Simulation summary

formula, space group, functional, remark, result
TmNa3Cl6, R-3, r²SCAN+rVV10, -, nearest neighbours (Tm–Cl) 2.59 Å; nearest neighbours (Na–Cl) 2.72 Å
PTeO5, Pnma, r2SCAN meta-GGA, -, colour CIELAB (L*) 50; colour CIELAB (a*) 23; colour CIELAB (b*) 27; colour CIELAB (C*) 35
CrTaTe4, C2/m, r²SCAN+rVV10, -, volume 27.7 Å³ per atom
ScAuSrSe3, C2/m, r2SCAN meta-GGA, -, nearest neighbours (Au–Se) 2.56 Å; nearest neighbours (Sc–Se) 2.72 Å; nearest neighbours (Sr–Se) 3.04 Å
TmAgHfS4, Imma, r²SCAN shifted to the HSE06 gap, 4f levels left out, computed onset above band gap 0.27 eV; onset of direct absorption at 10 per μm 3.30 eV; direct absorption at 589 nm 2.2 per μm; efficiency of an ideal solar cell 0.5 μm thick by direct absorption 20.5 %
Sr2Ti2Sb2OF2, I4/mmm, r2SCAN meta-GGA, -, elastic constant (C11) 150 GPa; elastic constant (C12) 58.2 GPa; elastic constant (C13) 44.5 GPa; elastic constant (C33) 84.3 GPa; elastic constant (C44) 47.2 GPa; elastic constant (C66) 53.4 GPa
AlBeY2BO7, P21, r2SCAN meta-GGA, -, mean Bader basin volume (Y) 12.3 Å³; mean Bader basin volume (Be) 1.3 Å³; mean Bader basin volume (Al) 3.4 Å³; mean Bader basin volume (B) 1.2 Å³; mean Bader basin volume (O) 13.6 Å³
Ce(OH)2F, P21/m, r²SCAN+U shifted to the HSE06 gap, -, refractive index at 589 nm (nearly perpendicular to the bc plane) 1.68; refractive index at 589 nm (at 5° from c) 1.68; refractive index at 589 nm (along b) 1.70
Ti3Ru2Pd, P4/mmm, r2SCAN meta-GGA, -, plasma frequency 4.05 eV; rms Fermi velocity 3.25 ×10⁵ m/s; resistivity times mean free path 10.7 ×10⁻¹⁶ Ω m²; lowest plasma frequency 3.98 eV; highest plasma frequency 4.18 eV; resistivity times mean free path along best axis 9.74 ×10⁻¹⁶ Ω m²
Cu3Hf5, P4/mmm, r2SCAN meta-GGA, -, states at the Fermi level 0.65 per eV per atom
Y6CO2N3, C2/m, r2SCAN meta-GGA, -, computed band gap 0.00 eV
Sc6GeC2S3, C2/m, r2SCAN meta-GGA, -, states at the Fermi level per eV per atom of its element (Sc 3d) 0.18; states at the Fermi level per eV per atom of its element (Ge 4s) 0.001; states at the Fermi level per eV per atom of its element (Ge 4p) 0.24; states at the Fermi level per eV per atom of its element (C 2p) 0.016; states at the Fermi level per eV per atom of its element (S 3p) 0.018
Ga4AgS7, Pmn21, r²SCAN+rVV10, -, volume 23.9 Å³ per atom
Li4Co3VP4O16, Pm, r²SCAN+U, -, volume 10.2 Å³ per atom
Ni9Cr2Sb, P4/mmm, r2SCAN meta-GGA, -, states at Fermi level with spin-orbit coupling 0.86 per eV per atom
Zr2CrIn2S6, C2/m, r²SCAN shifted to the HSE06 gap, -, computed onset above band gap 0.19 eV; onset of direct absorption at 10 per μm 1.13 eV; direct absorption at 589 nm 6.4 per μm; efficiency of an ideal solar cell 0.5 μm thick by direct absorption 23.5 %